[Ce(HO₂)₃(H₂O)₄]+ in aqueous media, roughly bicapped square antiprismatic, singlet, ligand bound by 3 O and 3 OH, protonated at coordinated O ×3; ligand, in any protonation state: peroxide / B3LYP-D4/C-PCM with 12 explicit outer waters / mean length of the bonds between Ce and ligand O: 2.252 Å / mean bond length from Ce to the ligand's OH: 2.514 Å / ⟨r(Ce–OH2)⟩: 2.619 Å / number of hydrogen bonds donated to outer-sphere water molecules: 11 / number of hydrogen bonds donated to the solute by outer-shell water molecules: 8
[Ce(HO₂)(H₂O)₆]2+ in water, square antiprismatic, doublet, ligand bound by 1 O and 1 OH, protonated at coordinated O; ligand, in any protonation state: peroxide / B3LYP-D4/C-PCM with 12 explicit outer waters / mean length of the bonds between Ce and ligand O: 2.353 Å / mean bond length from Ce to the ligand's OH: 2.562 Å / ⟨r(Ce–OH2)⟩: 2.584 Å / number of hydrogen bonds donated to outer-sphere water molecules: 13 / number of hydrogen bonds donated to the solute by outer-shell water molecules: 4
[Ce(HO₂)₂(H₂O)₅]2+ in water, tricapped trigonal prismatic, singlet, ligand bound by 2 O and 2 OH, protonated at coordinated O ×2; ligand, in any protonation state: peroxide / B3LYP-D4/C-PCM with 12 explicit outer waters / mean length of the bonds between Ce and ligand O: 2.195 Å / mean bond length from Ce to the ligand's OH: 2.466 Å / ⟨r(Ce–OH2)⟩: 2.524 Å / number of hydrogen bonds donated to outer-sphere water molecules: 11 / number of hydrogen bonds donated to the solute by outer-shell water molecules: 3